Computed values

When Hf$_{5}$Ni$_{3}$ in P4/mmm is calculated with r²SCAN, the electronic DOS in a window of about ±0.2 eV centered on the Fermi energy is 0.791 states/eV per atom, the Hill-averaged shear modulus G$_{H}$ is 49.36 GPa, the Young's modulus (Voigt–Reuss–Hill average) is 132.8 GPa, the elastic stiffness constant C$_{11}$ is 236.8 GPa, the elastic stiffness constant C$_{12}$ is 93.00 GPa and the elastic stiffness constant C$_{13}$ is 109.5 GPa. When CaCd$_{3}$F$_{8}$ in Pm$\bar{3}$m is calculated with vdW-DF-cx, the enthalpy of mixing ΔH$_{mix}$ from the Fm$\bar{3}$m end members CaF$_{2}$ and CdF$_{2}$ is -5.711 meV/atom. When Ga4SiGe3P4 in Cm is calculated with PBEsol, the calculated direct band gap is 0.851 eV. We ran HSE06 on As$_{2}$BaCdSr in Cmc2$_{1}$ (constrained to the BaSrMgAs$_{2}$ lattice) and found that its calculated electronic band gap is 1.2 eV. When AlAsBGa$_{2}$N$_{3}$ in Pm is calculated with r²SCAN (remark: doubtful: the cell and its end members may not have kept one structure), the enthalpy of mixing ΔH$_{mix}$ from the Pm end members Ga$_{3}$AlN$_{3}$As and B$_{3}$AlN$_{3}$As is -100.7 meV/atom. When Cd$_{2}$MnTe$_{3}$ in P6$_{3}$mc is calculated with LDA (remark: not the ground state), the calculated electronic band gap is 0.2 eV. When As$_{2}$In$_{7}$P$_{2}$Sb$_{3}$ in R3m (+2.4% axial strain in the [0001] direction) is calculated with HSE06, the strain energy per atom is 4.800 meV/atom and the tension-positive uniaxial stress is 2.010 GPa. We ran r2SCAN+SOC on Mn$_{2}$Sb$_{2}$Sr in P$\bar{3}$m1 ((0001) biaxial strain, ε = +1%) (remark: not the ground state) and found that its electronic DOS in a window of about ±0.2 eV centered on the Fermi energy is 0.520 states/eV per atom, its largest local spin magnetic moment μ$_{spin}$ is 4.085 μB and its largest orbital moment magnitude on any atom is 0.020 μB. When BaCsF$_{3}$ in R3c is calculated with r²SCAN, the wavenumber of the lowest-lying optical phonon at the Brillouin zone centre (negative if imaginary) is 50.00 cm⁻¹, the mean high-frequency relative permittivity is 2.167, the isotropically averaged refractive index n(λ → ∞) is 1.472 and the birefringence (n$_{e}$ − n$_{o}$) is -0.008. We ran r²SCAN on Mg$_{3}$S$_{2}$SeTe$_{3}$Zn$_{3}$ in Cm (+1% axial strain in the [010] direction) and found that its wavenumber of the lowest-lying optical phonon at the Brillouin zone centre (negative if imaginary) is 41.35 cm⁻¹, its mean high-frequency relative permittivity is 5.603 and its isotropically averaged refractive index n(λ → ∞) is 2.367. When NaBiZr2O6 in R3 is calculated with HSE06, the wavenumber of the lowest-lying optical phonon at the Brillouin zone centre (negative if imaginary) is 100.7 cm⁻¹. We ran PET-OMat-S (machine-learned potential) on Te$_{4}$W$_{3}$ in P6$_{3}$/m (+1.5% axial strain in the [1$\bar{1}$00] direction) and found that its average volume per atom is 25 Å^3/atom. We ran SevenNet-l3i5 (machine-learned potential) on NbSc$_{4}$Si$_{4}$V$_{3}$ in I$\bar{4}$2m and found that its formation energy is -0.7 eV atom⁻¹. When AgIn$_{2}$Sn$_{2}$ in P3m1 is calculated with SCAN+rVV10 (remark: doubtful: it includes the strain energy of another functional's geometry), the formation energy is 0.1 eV atom⁻¹. We ran PBEsol on AlGa3Sb2Bi2 in Fmm2 and found that its formation energy is 0.0 eV atom⁻¹. When purple gold (AuAl$_{2}$) is calculated with PBEsol (remark: without LO-TO splitting), the highest phonon wavenumber at q = 0 (without LO–TO splitting) is 266 cm⁻¹.